{"compound": "loss of the acac ligand from gas-phase Pd(NH2)(acac) to give Pd(NH2)", "system": "acac: acetylacetonato", "method": "r2SCAN-D4//ωB97X-D3(BJ)", "remark": "not checked against measurements", "0 K bond dissociation energy [eV]": 3.20}
{"compound": "TiO2 (titanium(IV) oxide)", "space_group": "P4_2/mnm, no. 136", "system": "cleavage fracture on (001) planes, rutile structure, cleaved between atomic layers 1.48 Å apart, both surfaces terminated by Ti and O", "method": "r2SCAN", "remark": "not checked against measurements", "unrelaxed work of separation (both surfaces combined) [J m⁻²]": 5.48, "theoretical cohesive strength for rigid-block separation [GPa]": 40.4, "separation δ at maximum traction [angstrom]": 0.49, "unrelaxed cleavage energy per broken bond [eV]": 1.81}